When a Ga atom (bonded to 4 O at 1.80 to 1.86 Å) in low-density amorphous InGaZnO4 (4.75 g/cm³) (defect-free quenched configuration #6) is calculated with DFT (r2SCAN) (remark: such values missed their lab check; a learned potential made the glass), the C_Q(⁷¹Ga) is 15.4 MHz and the quadrupolar asymmetry parameter η_Q is 0.64.
When a Ga atom (bonded to 6 O; to 5 O without the defect; 3.82 Å from the defect) at an O vacancy holding one H (charge -1; as H on metal; the missing O was bonded to 2 Ga and 1 Zn; nearest metals Ga at 1.4 Å, Zn at 1.5 Å, Ga at 2.1 Å, Zn at 3.1 Å and Ga at 3.3 Å) in amorphous Ga-Zn mixed oxide with a molar Ga-to-Zn ratio of 2:1 is calculated with LAK on r2SCAN geometries (remark: such values missed their lab check; a learned potential made the glass; metals trap two of the electrons, and in HSE06 such forms are almost never as stable as charge +1), the C_Q(⁷¹Ga) is 12.8 MHz.
We ran LAK on r2SCAN geometries on a Ga atom (bonded to 4 O; 3.41 Å from the defect) at interstitial H (charge -1; as H on metal; nearest metals Zn at 1.7 Å, Zn at 1.7 Å, Ga at 2.8 Å, Ga at 3.0 Å and Ga at 3.4 Å) in amorphous In-Ga-Zn-O (In:Ga:Zn = 1:3:2) (remark: such values missed their lab check; a learned potential made the glass; usually not the lowest form at this charge) and found that its C_Q(⁷¹Ga) is -16.0 MHz.
When a Ga atom (bonded to 4 O; to 5 O without the defect; 2.07 Å from the defect) at an O vacancy (charge +2; the missing O was bonded to 3 Ga; nearest metals Ga at 2.1 Å, Ga at 2.4 Å, Ga at 3.0 Å, Ga at 3.2 Å and Ga at 3.5 Å) in Ga2O3 in the amorphous state is calculated with LAK on r2SCAN geometries (remark: such values missed their lab check; a learned potential made the glass; the structure isn't a minimum in HSE06; includes a lasting rearrangement of the glass), the C_Q(⁷¹Ga) is 24.7 MHz.